Calculated properties

## O$_{12}$Rb$_2$SiTe$_3$ (space group R$\bar{3}$m)
r2SCAN meta-GGA results
E$_{hull}$: 0.0 meV atom⁻¹
atomisation energy per atom: 4.21 eV per atom
mass density: 5.34 g/cm^3
heat of formation with spin-orbit effects included: -1.584 eV per atom

## Y12Ni6Bi (space group Im-3)
r2SCAN meta-GGA results
formation energy from the elements: -0.39 eV per atom